Simulation summary

We ran DFT (LDA) on PtIrCo (space group P3m1) (remark: not the ground state) and found that its electronic DOS in a window of about ±0.4 eV centered on the Fermi energy is 1.358 states/eV per atom, its spin polarisation in the vicinity of the Fermi level is -8.39 % and its max. atomic spin moment ms is 1.336 μ_B.

We ran PBE0 on CsTaSe3 (space group P63mc) and found that its calculated band gap Eg is 1.45 eV.

We ran MACE-MPA-0 (machine-learned potential) on LiSbSe2 (space group Pmmn) and found that its heat of formation is -0.64 eV atom⁻¹.

When Cu3TeSe (space group Pmm2) (3 + 3 superlattice) is calculated with DFT-r2SCAN (remark: doubtful: it includes the strain energy of another functional's geometry), the heat of formation is -0.09 eV atom⁻¹.

We ran DFT (LDA) on 2H-CuGaO2 (space group P63/mmc) and found that its heat of formation is -1.54 eV atom⁻¹.

When Mo2PtAg (space group Pmm2) is calculated with DFT-PBEsol, the electronic DOS in a window of about ±0.4 eV centered on the Fermi energy is 0.694 states/eV per atom.

We ran DFT-PBE on Cd4S2TeSe (space group I-42m) and found that its electron effective mass is 0.07 m₀.

We ran r²SCAN+D3(BJ) on NbMoS4 (space group Cm) and found that its heat of formation is -1.16 eV atom⁻¹.

We ran DFT (LDA) on MoWAl2N4 (space group P3m1) ((2+2) SL) and found that its electronic DOS in a window of about ±0.4 eV centered on the Fermi energy is 0.573 states/eV per atom.

We ran MACE-MPA-0 (machine-learned potential) on Bi4O4TeS (space group P4/nmm) ((2+2) SL) and found that its heat of formation is -1.06 eV atom⁻¹.

We ran DFT-PBEsol on ordered Hg0.5Zn0.5S (space group P3m1) and found that its heat of formation is -0.49 eV atom⁻¹.

We ran DFT-PBE on AlGaNAs (space group P3m1) and found that its crystal density is 4.646 g/cm^3, its average distance from each atom to its closest neighbor is 2.108 Å, its cell parameter a is 3.558 Å, its c-axis lattice parameter is 6.052 Å and its average distance from Al to its 3 nearest neighbors is 2.096 Å.

When ZnCdHg2S4 (space group Pm) ((2+2) SL) is calculated with PW91, the hole effective mass (harmonic mean over directions) is 0.176 m₀.

We ran revPBE on a 2D form of WS2 (180°-twisted bilayer, S-on-S stacking) and found that its E_vac − E_CBM is 3.71 eV.

When PbSi2Ge3 (space group Imm2) is calculated with DFT (LDA), the isotropic aggregate VS is 2.889 km s⁻¹ and the θD from elastic constants is 334.6 K.

When a 2D form of BiSbSTe2 is calculated with HSE06@PBE, the calculated band gap Eg is 1.24 eV.

When a 2D form of WSSe (double layer, interlayer rotation 180°, Se at the S top site) is calculated with LDA+SOC (remark: doubtful), the E_vac − E_CBM is 5.01 eV.

When a sheet of PtSe2 is calculated with PBE+D3(BJ), the E_vac − E_CBM is 4.30 eV.

We ran GFN1-xTB (tight binding) on ordered Sn0.25Si0.375Ge0.375 (space group P21) ((2+2) SL) and found that its Hill-averaged shear modulus GH is 28.33 GPa and its Hill Young's modulus EH is 75.43 GPa.

When WSiGe (space group Cmmm) (1 + 1 superlattice) is calculated with DFT-PBE, the electronic DOS in a window of about ±0.4 eV centered on the Fermi energy is 0.215 states/eV per atom, the Hill-averaged shear modulus GH is 159.3 GPa, the Hill Young's modulus EH is 374.2 GPa, the isotropic Poisson ratio (VRH) is 0.174, the longitudinal wave velocity of the polycrystalline aggregate is 6.116 km s⁻¹ and the isotropic aggregate VS is 3.841 km s⁻¹.

When ordered Ge0.5Si0.5O2 (space group P21) is calculated with RPBE, the hole effective mass (harmonic mean over directions) is 2.857 m₀.

We ran DFT-r2SCAN on MoVTeSSe2 (space group P3m1) ((1+1) SL) and found that its electronic DOS in a window of about ±0.4 eV centered on the Fermi energy is 0.160 states/eV per atom, its spin polarisation in the vicinity of the Fermi level is -33.34 % and its max. atomic spin moment ms is 1.058 μ_B.

When a sheet of ScSbSe2Te (two layers, parallel, Te over a deeper Se) is calculated with PBE+D3(BJ), the cell parameter a is 3.982 Å, the average distance from each atom to its closest neighbor is 2.799 Å, the thickness excluding van der Waals radii is 16.38 Å and the centre-to-centre interlayer spacing is 9.614 Å.

When a sheet of PbGeSe2Te (two layers, parallel, Se over Te) is calculated with rVV10 (remark: doubtful), the E_vac − EF is 5.84 eV.